Calculations on the reaction Ru(tmm)(CO)3 → Ru(tmm)(CO)2* + CO* (Ru(tmm)(CO)3 = tricarbonyl(trimethylenemethane)ruthenium) at a full inhibitor layer of ethanethiol (bound by EtSH → C2H5S* + ½ H2; 6.3 per nm²), less one molecule per cell, on clean Ru(0001) surface (1.57 nm² surface unit cell, gas-phase pressure of 10 Pa) with transition-state theory on rev-vdW-DF2//r²SCAN+rVV10 (remark: not checked against measurements; a spectator ligand has slipped on or left its metal; from a constrained structure, not a true saddle; the inhibitors move aside, over an unknown barrier; the top may be a constrained point on the way into the layer; with estimated vibrations) yield a lg(k_rev/s⁻¹), T = 250 °C of 0.3.
Calculations on an adsorbed Mo4 cluster on the basal plane of monolayer 1T-HfS2 (lowest-energy non-flat-lying structure) with r²SCAN+rVV10 yield a minimum intra-cluster Mo-Mo bond length of 2.39 Å, a shortest distance to a surface S atom of 2.34 Å, a Σq_Bader over the cluster atoms of 1.75 e, a μ_spin(cluster), Hirshfeld of 1.0 μB and a binding energy of the cluster to the surface, relative to the free cluster in the same frozen geometry (positive if bound) of 8.29 eV.